Calculated properties

- InAlP2 in P-4m2, Mg on Al's site: HSE06 (remark: not checked against measurements) most positive thermodynamically stable charge state 0.00 e, lowest stable charge state q -1 e
- Dy2O3 in Ia-3, Ag on Dy's site, on the 8a site with 6 O neighbours at a mean 2.28 Å: DD-RSH-CAM most positive thermodynamically stable charge state 2 e, lowest stable charge state q -2 e
- ordered Mg<sub>0.25</sub>Zn<sub>0.75</sub>Se in P-43m, hafnium-on-zinc substitution, ordered alloy: r2SCAN with HSE06 band edges most positive thermodynamically stable charge state 2 e, lowest stable charge state q 0.00 e
- ZrSiO4 in I41/amd, B on O's site: r2SCAN with HSE06 band edges most positive thermodynamically stable charge state 5 e
- rhombohedral Bi2Te3 in R-3m, interstitial O: DD-RSH-CAM (remark: a lower state may be missing; a further charge may be stable; a charge may not be stable; this method missed its lab check) most positive thermodynamically stable charge state 0.00 e, lowest stable charge state q -2 e
- ordered Hf<sub>0.5</sub>Zr<sub>0.5</sub>O<sub>2</sub> in P2<sub>1</sub>, fluorine in an interstitial position, ordered alloy: r2SCAN with HSE06 band edges (remark: a lower state may be missing; the guest may have taken a host atom's site; the carriers may be the host's own; a charge may not be stable; a further charge may be stable) most positive thermodynamically stable charge state 2 e
- luzonite Ga<sub>0.75</sub>Al<sub>0.25</sub>As, sodium-on-aluminum substitution, ordered alloy: HSE06 most positive thermodynamically stable charge state 0.00 e, lowest stable charge state q -2 e
- InAl3As4 in P-43m, Nb on In's site, an ordered alloy: HSE06 (remark: a charge may not be stable) most positive thermodynamically stable charge state 2 e, lowest stable charge state q -1 e
- ordered In<sub>0.75</sub>Al<sub>0.25</sub>As in P-43m, calcium-on-aluminum substitution, ordered alloy: HSE06 (remark: a further charge may be stable; not checked against measurements) most positive thermodynamically stable charge state 0.00 e, lowest stable charge state q -1 e
- ordered Mg<sub>0.5</sub>Zn<sub>0.5</sub>Se in P-4m2, silver in an interstitial position, ordered alloy: HSE06 (remark: a lower state may be missing; this method missed its lab check) most positive thermodynamically stable charge state 1 e, lowest stable charge state q 0.00 e
- ordered AlSb<sub>0.75</sub>As<sub>0.25</sub> in P-43m, cobalt in an interstitial position, ordered alloy: HSE06 (remark: a lower state may be missing; this method missed its lab check) most positive thermodynamically stable charge state 1 e, lowest stable charge state q 0.00 e
- As<sub>2</sub>Se<sub>3</sub> (diarsenic triselenide) in C2/m, cadmium-on-arsenic substitution, at the 4i position with 6 Se nearest neighbours at 2.68 Å on average: DD-RSH-CAM (remark: a further charge may be stable; this method missed its lab check) most positive thermodynamically stable charge state 0.00 e, lowest stable charge state q -1 e